Crystal, Space group, System, Theory, Remark, Result
zinc-blende SiGe, "F4̄3m, #216", "Cu interstitial (Cuᵢ), an ordered alloy, charge 0, spin 1/2, about Td symmetry, nucleus: Si with 4 Ge at 2.41 to 2.44 Å and 1 Cu at 2.45 Å, 2.45 Å from the atom with the most spin, mean of 4 alike", DD-PBE0 on HSE06 geometries, probably depends on the cell's size; the isotropic part lacks core polarization, ²⁹Si isotropic hf coupling (Axx + Ayy + Azz)/3 -31.1 MHz; axial component b of the ²⁹Si hyperfine tensor (A∥ = a + 2b) 0.01 MHz
gas-phase reaction SnCl3(NMe2) → SnCl2(NMe2) + Cl, -, -, a collision-limit estimate on ωB97M-V//PBE0-D3(BJ), not checked against measurements, common logarithm of an upper bound on the high-pressure-limit rate constant in s⁻¹ at 200 °C -18.4; common logarithm of an upper bound on the high-pressure-limit rate constant in s⁻¹ at 300 °C -12.1; common logarithm of an upper bound on the high-pressure-limit rate constant in s⁻¹ at 400 °C -7.7
diamond-cubic Ge, Fd-3m, "N on Ge's site next to interstitial F, at the measured lattice, charge 0, atom: F with 1 Ge at 1.80 Å, part of the defect", r²SCAN, -, F Bader charge q (ground state) -0.75 e
"a-Si₂N₂O with NH₂, OH and NH surface densities of 1.7, 3.4 and 3.4 nm⁻²", -, "reaction Ru(tmm)(CO)3 → Ru(tmm)(CO)2* + CO (Ru(tmm)(CO)3 = tricarbonyl(trimethylenemethane)ruthenium), 1.18 nm² cell", optB88-vdW//r2SCAN+rVV10, not checked against measurements; its edge-sharing tetrahedra may be unusually reactive; one patch of a glass that a learned potential made; the slab has a lower form, "reaction energy to the adsorbed products, relative to the separated reactants 0.38 eV; ΔEr for non-interacting reactants going to non-interacting products 0.65 eV; desorption energy E_des of the gas-phase product 0.27 eV"
2×1-reconstructed Si(100) slab with both atoms of every dimer singly Cl-terminated, -, "surface Si atom (bonded to 3 Si, and to F of the adsorbate; 2.0 Å below the adsorbate-free surface's top heavy atom) beside reacted HfF4 (turned into ClF4Hf (with Cl from the slab, on Si)), coverage 0.85 per nm²", r2SCAN+rVV10, other products may be lower, lower end of the Si–Si bond-length range 2.34 angstrom; maximum Si–Si bond length 2.40 angstrom; surface–adsorbate Si–F bond length 1.65 angstrom
corundum (Al₂O₃), -, "Fe interstitial (Feᵢ), charge +1, spin 3/2, about Ci symmetry, nucleus: Al with 6 O at 1.84 to 1.97 Å, 3.68 Å from the atom with the most spin, mean of 2 alike", r2SCAN on HSE06 geometries, -, N↑ − N↓ in the atom's Voronoi cell 0.002 electrons
V_O with 2 added F near the a-HfO₂/a-In₂O₃ interface, -, 5.4 Å into the amorphous HfO2 from interface 1, HISS, one site in one model; a nearby site is lower; a lower state of another sort isn't counted; a lower structure may be missing; not checked against measurements, "energy change on passivation, atoms exchanged with F₂ molecules, Fermi level at midgap of amorphous In₂O₃ (negative if exothermic) -6.03 eV; energy of the passivation reaction with 2 HF that releases H₂ (negative = exothermic), EF at midgap of amorphous In₂O₃ 0.05 eV"
a-SiO₂ (4.1 OH/nm²), -, "full inhibitor layer of 3-hexyne (bound by hexyne + H* → C6H11*), 1.45 nm² cell, 3.4 molecules per nm²", rev-vdW-DF2//r2SCAN+rVV10, r2SCAN+rVV10 missed its lab check on layers' densities and losses; one patch of a glass that a learned potential made; the slab has a lower form; this layer may not form, average reaction energy per molecule -1.37 eV
N on O's site in amorphous In-Ga-Zn oxide (In:Ga:Zn = 1:4:1), -, "at an O site originally bonded to Ga at 1.83 Å, Ga at 1.92 Å, Ga at 2.15 Å, Fermi level at the conduction band minimum, against ½N2 and ½O2", HISS, "a learned potential made the glass; not checked against measurements, and a related check on crystals missed; one site in one model; includes a lasting rearrangement of the glass", formation energy in charge state +1 6.01 eV
CH₂CHC(ads) → CHCHC(ads) + H(ads) on Si-terminated PtSi(011) (axes b < a < c), -, -, r2SCAN+rVV10//rev-vdW-DF2, the same calculation in rev-vdW-DF2 missed its lab check, "forward barrier Ea,fwd, referenced to the adsorbed reactant 1.56 eV"
"amorphous mixed oxide of indium, gallium and zinc in the atomic proportions 10:1:1", -, "Zn atom (neighbours O at 1.90, 1.93, 1.93 and 2.01 Å; nearest metal In at 2.96 Å), defect-free, quenched sample 1", LAK ΔSCF on r2SCAN geometries, not checked against measurements; a learned potential made the glass, Zn 2p core-level binding energy shift relative to the Zn average in the defect-free film -0.25 eV
gas-phase dissociation CF3CH=CHF⁻ → CF3⁻ + CHF=CH, -, "parent molecule: (E)-1,3,3,3-tetrafluoropropene", ωB97M-V//ωB97X-D3(BJ), not checked against measurements; the ion is at best metastable, 0 K dissociation energy 2.65 eV
polar o-phase (Pca21) ZrO₂ (100) film with 2 layers of metal ions and vacuum on both sides, -, "polar axis c, with 2 × (O replaced by 2 F) on each face per 26 Å² cell", one-shot HSE06 on r2SCAN+rVV10 orbitals and geometries, this method missed its lab check; the k-mesh can miss a band edge, ionisation energy from the bulk band edge (mean of both faces) 10.36 eV
gas-phase dissociation ZnCl(StBu)⁺ → Zn(StBu) + Cl⁺, -, -, ωB97M-V//ωB97X-D3(BJ), not checked against measurements, 0 K dissociation energy 8.70 eV
"amorphous mixed oxide of indium, gallium and zinc in the atomic proportions 4:2:3", -, "O atom (bonded to 1 Ga and 2 Zn; 3.97 Å from the defect) at an O vacancy holding two H (charge +2; as one H on metal and a hydroxyl; the missing O was bonded to 3 In and 1 Zn; nearest metals In at 2.0 Å, Zn at 2.1 Å, In at 2.3 Å, In at 2.7 Å and Ga at 3.1 Å)", r²SCAN, "not checked against measurements; a learned potential made the glass; without the cell's charged background, about 0.2 eV higher per unit of positive charge; with the core hole its sign may differ", O 1s BE shift (initial state only) vs. mean O BE of the defect-free film 0.45 eV; initial-state oxygen 1s core-electron binding energy minus that of the same atom without the defect 0.57 eV
amorphous In-Ga-Zn oxide (In:Ga:Zn = 5:1:3), -, "Zn atom (bonded to 4 O; 3.02 Å from the defect) at interstitial H (charge -1; as H on metal; nearest metals In at 1.9 Å, In at 2.1 Å, Ga at 2.2 Å, Zn at 3.0 Å and Zn at 3.1 Å)", HSE06 on r2SCAN geometries, such values missed their lab check; a learned potential made the glass; usually not the lowest form at this charge, nuclear quadrupole coupling constant C_Q of ⁶⁷Zn -22.8 MHz
CH₃N(CH₂)NH₂/Ni(111) adsorption system, -, -, rev-vdW-DF2, this method missed its lab check, "formation energy relative to CH₄(g), NH₃(g) and H₂(g) 2.41 eV"
amorphous In-Ga-Zn oxide (In:Ga:Zn = 2:1:1), -, "O atom (bonded to 2 In, 1 Ga and 1 Zn; 3.82 Å from the defect) at an O vacancy holding two H (charge 0; as two H on metals; the missing O was bonded to 4 In; nearest metals In at 1.9 Å, In at 2.4 Å, In at 2.6 Å, In at 3.5 Å and In at 3.6 Å)", HSE06 on r2SCAN geometries, such values missed their lab check; a learned potential made the glass; includes a lasting rearrangement of the glass, ¹⁷O quadrupole coupling C_Q (eQV_zz/h) 3.10 MHz
metathesis reaction NbF₅ + Al(CH₃)₃ → Nb(CH₃)F₄ + Al(CH₃)₂F in the gas phase, -, -, CCSD(T)//ωB97X-D3(BJ), not checked against measurements, reaction enthalpy ΔHr (298 K) -49.1 kJ mol⁻¹
S substituting for one Nb atom at a depth of 0.7 Å in Si-terminated NbSi₂(101̄2), -, S relaxes off the site, BEEF-vdW on rescaled rev-vdW-DF2 geometries, the same calculation in rev-vdW-DF2 missed its lab check on pure metals, "reaction energy for substituting S for Nb, consuming H₂S(g) and releasing H₂(g) and Nb(s) 1.02 eV; E_seg (vs. equivalent site 4.1 Å deep, negative when this site is preferred) -3.24 eV"
4H-SiC, -, "C-site Nb (NbC), 4H polytype, quasi-cubic (k) C site, charge +1, Nb relaxed off the site", HSE06, "from a small supercell, whose images affect the defect strongly", Nb self-force constant along the softest principal axis 19.9 eV/Å²; intermediate principal value of the onsite force-constant tensor Φii of the niobium atom 30.6 eV/Å²; Nb self-force constant along the stiffest principal axis 38.8 eV/Å²
pristine Cu(111), -, "surface Cu atom (bonded to 9 Cu, and to I of the adsorbate; level with the adsorbate-free surface's top heavy atom; one of 2 alike) beside intact adsorbed CH3I, coverage 1.14 per nm²", r2SCAN+rVV10, -, lower end of the Cu–Cu bond-length range 2.50 angstrom; maximum Cu–Cu bond length 2.57 angstrom; surface–adsorbate Cu–I bond length 2.79 angstrom
CH₂C(C)CH₂* on the Mo/N-terminated β-Mo₂N(001) surface, -, -, rev-vdW-DF2, this method missed its lab check, formation energy with CH₄(g) and H₂(g) as reference states 2.60 eV
gaseous AlH2Ph, -, name: dihydrido(phenyl)aluminium, ωB97M-V without VV10//ωB97X-D3(BJ), -, molecular dipole moment 1.00 D